crystal, space group, system, method, work function φ [eV], experiment
C40 NbSi2, "P6222, #180", (10-12) slab, LDA, 4.95, NbSi2 (P6222): work function = 4.2 eV